| crystal | method | result |
|---|---|---|
| Re Σ7(21-30) with B | Our DFT code (PBE) | work of separation 5.38 J/m²; embrittling potency -1.16 eV per solute; segregation energy of the least bound solute -1.49 eV; boundary expansion 0.296 Å |
| (10-12) twin boundary in Ru with segregated Nb | VASP (PBEsol) | work of separation 6.31 J/m²; embrittling potency 0.027 eV per solute; segregation energy of the least bound solute -0.971 eV; boundary expansion 0.531 Å |
| Ir Σ5(210) STGB with Hf–Zr co-segregation | PBE | work of separation 4.91 J/m²; segregation energy -1.24 eV per solute; embrittling potency -0.287 eV per solute; segregation energy of the least bound solute -1.22 eV |
| CoSi2-contacted silicon with a type-B interface and 1/3 P occupancy of plane 2 at a doping level of 1.5×10²⁰/cm³ | PBE | work of separation 2.61 J/m² |